Calculated properties

The Sc-vacancy pair (Sc(Ga)–Va(N)) in GaN (charge +2, spin 1/2, about Cs symmetry, nucleus: Ga with 4 N at 1.93 to 2.00 Å, 5.52 Å from the atom with the most spin, mean of 2 alike) was studied in HSE06 (remark: rough, as it's sensitive to the k-mesh; the isotropic part lacks core polarization), where its isotropic ⁶⁹Ga hyperfine coupling a equals 26.4 MHz and its axial ⁶⁹Ga hyperfine coupling b (A∥ = a + 2b) equals 2.02 MHz.